We ran r²SCAN+rVV10 and r²SCAN on BiIn2Se4 (space group P4/nnc) and found that its vibrational frequency with the highest IR intensity is 103 cm-1, its IR intensity of the most intense mode is 690 km/mol, its total intensity of the IR-active modes is 1620 km/mol and its maximum polar-mode LO frequency ωLO is 245 cm-1.

We ran r2SCAN on V2ZnO6 (space group Pbcn) and found that its vibrational frequency with the highest IR intensity is 589 cm-1, its IR intensity of the most intense mode is 2279 km/mol, its total intensity of the IR-active modes is 12918 km/mol and its maximum polar-mode LO frequency ωLO is 928 cm-1.

We ran r²SCAN+rVV10 and r²SCAN on InBi3S6 (space group Cmc2_1) and found that its vibrational frequency with the highest IR intensity is 166 cm-1, its IR intensity of the most intense mode is 1127 km/mol, its total intensity of the IR-active modes is 8396 km/mol and its maximum polar-mode LO frequency ωLO is 348 cm-1.

When CoGd6Cl10 (space group P-1) is calculated with r²SCAN+rVV10 and HSE06, the vibrational frequency with the highest IR intensity is 212 cm-1, the IR intensity of the most intense mode is 807 km/mol, the total intensity of the IR-active modes is 3337 km/mol and the maximum polar-mode LO frequency ωLO is 273 cm-1.

When NpO5I (space group Pna2_1) is calculated with r²SCAN and HSE06, the vibrational frequency with the highest IR intensity is 730 cm-1, the IR intensity of the most intense mode is 1084 km/mol, the total intensity of the IR-active modes is 5197 km/mol and the maximum polar-mode LO frequency ωLO is 874 cm-1.

We ran r2SCAN on LiBO2 (space group I-42d) and found that its vibrational frequency with the highest IR intensity is 855 cm-1, its IR intensity of the most intense mode is 993 km/mol, its total intensity of the IR-active modes is 3403 km/mol and its maximum polar-mode LO frequency ωLO is 1211 cm-1.

We ran r²SCAN+U and HSE06 on Mn-cordierite (Al4Mn2Si5O18) and found that its vibrational frequency with the highest IR intensity is 904 cm-1, its IR intensity of the most intense mode is 3501 km/mol, its total intensity of the IR-active modes is 21096 km/mol and its maximum polar-mode LO frequency ωLO is 1229 cm-1.

When CuC2O2N2H10Cl2 (space group P-1) is calculated with r²SCAN+rVV10 and HSE06, the vibrational frequency with the highest IR intensity is 3382 cm-1, the IR intensity of the most intense mode is 628 km/mol, the total intensity of the IR-active modes is 2536 km/mol and the maximum polar-mode LO frequency ωLO is 3392 cm-1.

We ran r²SCAN+U and HSE06 on VSiF6 (space group R-3) and found that its vibrational frequency with the highest IR intensity is 702 cm-1, its IR intensity of the most intense mode is 1402 km/mol, its total intensity of the IR-active modes is 2883 km/mol and its maximum polar-mode LO frequency ωLO is 855 cm-1.

We ran r2SCAN on CdMg3S4 (space group P-43m) and found that its vibrational frequency with the highest IR intensity is 332 cm-1, its IR intensity of the most intense mode is 1330 km/mol, its total intensity of the IR-active modes is 2825 km/mol and its maximum polar-mode LO frequency ωLO is 412 cm-1.

We ran r²SCAN+rVV10 and r²SCAN on GaCl2 (space group Pnna) and found that its vibrational frequency with the highest IR intensity is 357 cm-1, its IR intensity of the most intense mode is 104 km/mol, its total intensity of the IR-active modes is 511 km/mol and its maximum polar-mode LO frequency ωLO is 394 cm-1.

When X1-Nd2SiO5 is calculated with r2SCAN, the vibrational frequency with the highest IR intensity is 917 cm-1, the IR intensity of the most intense mode is 742 km/mol, the total intensity of the IR-active modes is 6330 km/mol and the maximum polar-mode LO frequency ωLO is 1036 cm-1.

We ran r2SCAN on CaAl2O4 (space group P63) and found that its vibrational frequency with the highest IR intensity is 807 cm-1, its IR intensity of the most intense mode is 810 km/mol, its total intensity of the IR-active modes is 4413 km/mol and its maximum polar-mode LO frequency ωLO is 926 cm-1.

When AlCaPO (space group Pmc2_1) is calculated with r2SCAN, the vibrational frequency with the highest IR intensity is 417 cm-1, the IR intensity of the most intense mode is 898 km/mol, the total intensity of the IR-active modes is 2855 km/mol and the maximum polar-mode LO frequency ωLO is 725 cm-1.

When BaC2S2O6F6 (space group C2/c) is calculated with r²SCAN+rVV10 and r²SCAN, the vibrational frequency with the highest IR intensity is 1195 cm-1, the IR intensity of the most intense mode is 1071 km/mol, the total intensity of the IR-active modes is 6320 km/mol and the maximum polar-mode LO frequency ωLO is 1337 cm-1.

When CuNd2KS4 (space group Cmcm) is calculated with r2SCAN, the vibrational frequency with the highest IR intensity is 183 cm-1, the IR intensity of the most intense mode is 1137 km/mol, the total intensity of the IR-active modes is 3286 km/mol and the maximum polar-mode LO frequency ωLO is 326 cm-1.

When GaScO3 (space group R-3) is calculated with r2SCAN, the vibrational frequency with the highest IR intensity is 426 cm-1, the IR intensity of the most intense mode is 1691 km/mol, the total intensity of the IR-active modes is 4782 km/mol and the maximum polar-mode LO frequency ωLO is 718 cm-1.

When Zr3HfO8 (space group I-42m) is calculated with r2SCAN, the vibrational frequency with the highest IR intensity is 446 cm-1, the IR intensity of the most intense mode is 7372 km/mol, the total intensity of the IR-active modes is 14592 km/mol and the maximum polar-mode LO frequency ωLO is 740 cm-1.

We ran r2SCAN on Sn2PdBa3O9 (space group P-3m1) and found that its vibrational frequency with the highest IR intensity is 609 cm-1, its IR intensity of the most intense mode is 4039 km/mol, its total intensity of the IR-active modes is 15260 km/mol and its maximum polar-mode LO frequency ωLO is 758 cm-1.

We ran r²SCAN+rVV10 and r²SCAN on AlInZnTe4 (space group I-4) and found that its vibrational frequency with the highest IR intensity is 316 cm-1, its IR intensity of the most intense mode is 442 km/mol, its total intensity of the IR-active modes is 1356 km/mol and its maximum polar-mode LO frequency ωLO is 327 cm-1.

When BeCdS2 (space group I-42d) is calculated with r2SCAN, the vibrational frequency with the highest IR intensity is 519 cm-1, the IR intensity of the most intense mode is 896 km/mol, the total intensity of the IR-active modes is 1913 km/mol and the maximum polar-mode LO frequency ωLO is 575 cm-1.

When SnMnO4 (space group Cmmm) is calculated with r²SCAN+U and PBEsol+U, the vibrational frequency with the highest IR intensity is 422 cm-1, the IR intensity of the most intense mode is 2406 km/mol, the total intensity of the IR-active modes is 6639 km/mol and the maximum polar-mode LO frequency ωLO is 778 cm-1.

We ran r²SCAN+U and HSE06 on GeWF6 (space group R-3) and found that its vibrational frequency with the highest IR intensity is 417 cm-1, its IR intensity of the most intense mode is 1310 km/mol, its total intensity of the IR-active modes is 3974 km/mol and its maximum polar-mode LO frequency ωLO is 601 cm-1.

When breathing pyrochlore Cr4GaCuS8 is calculated with r²SCAN and HSE06, the vibrational frequency with the highest IR intensity is 334 cm-1, the IR intensity of the most intense mode is 1557 km/mol, the total intensity of the IR-active modes is 3488 km/mol and the maximum polar-mode LO frequency ωLO is 396 cm-1.

We ran r²SCAN+U and HSE06 on V2MnO6 (space group C2/c) and found that its vibrational frequency with the highest IR intensity is 666 cm-1, its IR intensity of the most intense mode is 4612 km/mol, its total intensity of the IR-active modes is 9677 km/mol and its maximum polar-mode LO frequency ωLO is 1014 cm-1.

When HfLa2N2Te2 (space group I4/mmm) is calculated with r2SCAN, the vibrational frequency with the highest IR intensity is 35 cm-1, the IR intensity of the most intense mode is 5878 km/mol, the total intensity of the IR-active modes is 11643 km/mol and the maximum polar-mode LO frequency ωLO is 564 cm-1.

We ran r²SCAN+rVV10 and r²SCAN on In2S3 (space group I41md) and found that its vibrational frequency with the highest IR intensity is 242 cm-1, its IR intensity of the most intense mode is 561 km/mol, its total intensity of the IR-active modes is 1288 km/mol and its maximum polar-mode LO frequency ωLO is 365 cm-1.

We ran r2SCAN on Ti2CaSrN4 (space group P4mm) and found that its vibrational frequency with the highest IR intensity is 448 cm-1, its IR intensity of the most intense mode is 9686 km/mol, its total intensity of the IR-active modes is 15032 km/mol and its maximum polar-mode LO frequency ωLO is 872 cm-1.

We ran r2SCAN on InGeNbO6 (space group P4_2nm) and found that its vibrational frequency with the highest IR intensity is 378 cm-1, its IR intensity of the most intense mode is 3235 km/mol, its total intensity of the IR-active modes is 11442 km/mol and its maximum polar-mode LO frequency ωLO is 814 cm-1.

We ran r²SCAN+rVV10 and r²SCAN on Ba5Sb4 (space group Cmce) and found that its vibrational frequency with the highest IR intensity is 105 cm-1, its IR intensity of the most intense mode is 324 km/mol, its total intensity of the IR-active modes is 1542 km/mol and its maximum polar-mode LO frequency ωLO is 134 cm-1.

When BiBa3P (space group Pnma) is calculated with r²SCAN+rVV10 and r²SCAN, the vibrational frequency with the highest IR intensity is 181 cm-1, the IR intensity of the most intense mode is 458 km/mol, the total intensity of the IR-active modes is 1736 km/mol and the maximum polar-mode LO frequency ωLO is 244 cm-1.

When WSeS (space group P-3m1) is calculated with r²SCAN+rVV10 and r²SCAN, the vibrational frequency with the highest IR intensity is 204 cm-1, the IR intensity of the most intense mode is 11.0 km/mol, the total intensity of the IR-active modes is 19.5 km/mol and the maximum polar-mode LO frequency ωLO is 420 cm-1.